SG4 predicts that the rhombohedral ordered Cd0.5Hg0.5S(10-10) surface (No. 166) (4.7 Å thick film) (remark: doubtful) has a WF of 5.05 eV.
HSE gives the orthorhombic lanthanum indium germanide La2InGe(010) surface (No. 38) (9.2 Å thick film) a WF of 3.06 eV.
GGA-PBEsol predicts that a (010) film of scandium nickel arsenide Sc2NiAs (thickness: approx. 9 Å, indexing: ordered cell, substitution: Pd for outermost Ni) has a WF of 4.03 eV.
r²SCAN gives the (110) surface of Sc3BiTe2 (I4/mmm) (8.8 Å film) a WF of 3.32 eV.